Crystal; Symmetry; Method; Remark; Result; experiment
L12 LiAl3; -; r2SCAN+D4; -; formation energy -0.07 eV/atom; -
ScNi2; Fd-3m; hybrid DFT (HSE06); -; net magnetic moment 0.03 μB/atom; -
Sb5O7I; P21/c; MS2; -; "lattice constant a 6.804 Å; lattice constant b 12.842 Å; lattice constant c 13.497 Å; cell angle β 121.32 degrees"; -
rock-salt PbSe; -; DFT (PBEsol); without LO-TO splitting; highest zone-center phonon frequency 50 cm-1; zone-centre TO phonon 44 cm⁻¹ (300 K)